Computed values

PBEsol predicts that PtAl$_{2}$ (platinum dialuminide) (Fm-3m, cubic) (fluorite-type structure, at 4 GPa hydrostatic pressure, shear on (001) along [110] with other stresses relaxed, stress and strain relative to the pressurized state) (remark: past the first instability in r2SCAN) has a true shear stress (at 28% shear strain) of 7.13 GPa and a true shear stress (at 29.8% shear strain) of 6.85 GPa.
PBEsol predicts that ZnS (P63mc) (wurtzite structure, in shear on (0001) along [1-100], other stresses relaxed) has a true shear stress (at 1.4% shear strain) of 0.40 GPa, a true shear stress (at 3.5% shear strain) of 1.00 GPa, a true shear stress (at 7% shear strain) of 1.96 GPa, a true shear stress (at 10.5% shear strain) of 2.86 GPa, a true shear stress (at 14% shear strain) of 3.67 GPa and a true shear stress (at 17.5% shear strain) of 4.36 GPa.
r2SCAN predicts that RuSi (ruthenium monosilicide) (Pm-3m, cubic) (shear plane (001), shear direction [100], remaining stresses zero) (remark: past the first instability in r2SCAN) has a true shear stress (at 14% shear strain) of 14.3 GPa, a true shear stress (at 17.5% shear strain) of 18.0 GPa, a true shear stress (at 21% shear strain) of 21.0 GPa, a true shear stress (at 24.5% shear strain) of 23.2 GPa, a true shear stress (at 28% shear strain) of 24.7 GPa and a true shear stress (at 31.5% shear strain) of 25.0 GPa.
RPBE predicts that InAs (F-43m) (under a constant hydrostatic tension of 2 GPa, in shear on (111) along [11-2], other stresses relaxed, stress and strain counted from the hydrostatic state) has a true shear stress (at 42% shear strain) of 3.75 GPa, a true shear stress (at 45.5% shear strain) of 3.71 GPa and a true shear stress (at 49% shear strain) of 3.59 GPa.
r2SCAN predicts that TiB2 (P6/mmm) (AlB2-type structure, in shear on (0001) along [1-100], other stresses relaxed) has a true shear stress (at 1.4% shear strain) of 3.72 GPa, a true shear stress (at 3.5% shear strain) of 9.23 GPa, a true shear stress (at 7% shear strain) of 18.0 GPa, a true shear stress (at 10.5% shear strain) of 26.0 GPa, a true shear stress (at 14% shear strain) of 32.7 GPa and a true shear stress (at 17.5% shear strain) of 38.2 GPa.
PBEsol predicts that IrO$_{2}$ (iridium oxide) (P4$_{2}$/mnm, tetragonal) (rutile structure, shear on the (110) plane in the [001] direction, remaining stresses relaxed to zero) has a true shear stress (at 1.4% shear strain) of 1.57 GPa, a true shear stress (at 3.5% shear strain) of 3.93 GPa, a true shear stress (at 7% shear strain) of 7.85 GPa, a true shear stress (at 10.5% shear strain) of 11.7 GPa, a true shear stress (at 14% shear strain) of 15.5 GPa and a true shear stress (at 17.5% shear strain) of 19.1 GPa.
r2SCAN gives WC (tungsten carbide) (P-6m2, hexagonal) (WC-type phase, hydrostatically compressed to 4 GPa, then sheared along [1-100] on (0001), other stresses kept at their preload values, stress and strain measured from the preloaded state) a true shear stress (at 15.7% shear strain) of 37.9 GPa, a true shear stress (at 17.5% shear strain) of 37.1 GPa and a true shear stress (at 21% shear strain) of 33.6 GPa.
PBEsol gives Rh2Si (Pnma) (Co2Si-type structure, axes b < a < c, in shear on (010) along [001], other stresses relaxed) a true shear stress (at 1.4% shear strain) of 1.46 GPa, a true shear stress (at 3.5% shear strain) of 3.61 GPa, a true shear stress (at 7% shear strain) of 6.85 GPa, a true shear stress (at 10.5% shear strain) of 9.36 GPa, a true shear stress (at 12.2% shear strain) of 10.3 GPa and a true shear stress (at 14% shear strain) of 10.9 GPa.
PBEsol gives CuPd (Pm-3m) (in shear on (110) along [1-11], other stresses relaxed) (remark: so low a stress is rough, and there may be a later peak) a true shear stress (at 1.4% shear strain) of 0.35 GPa and a true shear stress (at 3.5% shear strain) of 0.80 GPa.
PBEsol gives HfN (hafnium nitride) (Fm-3m, cubic) (shear plane (111), shear direction [11-2], remaining stresses zero) a true shear stress (at 1.4% shear strain) of 2.80 GPa, a true shear stress (at 3.5% shear strain) of 6.93 GPa, a true shear stress (at 7% shear strain) of 13.3 GPa, a true shear stress (at 10.5% shear strain) of 19.7 GPa, a true shear stress (at 14% shear strain) of 25.6 GPa and a true shear stress (at 17.5% shear strain) of 30.7 GPa.
RPBE gives TiO2 (I41/amd) (anatase structure, in shear on (001) along [010], other stresses relaxed) a true shear stress (at 1.4% shear strain) of 0.68 GPa, a true shear stress (at 3.5% shear strain) of 1.67 GPa, a true shear stress (at 7% shear strain) of 3.12 GPa, a true shear stress (at 10.5% shear strain) of 4.08 GPa, a true shear stress (at 14% shear strain) of 4.60 GPa and a true shear stress (at 17.5% shear strain) of 4.93 GPa.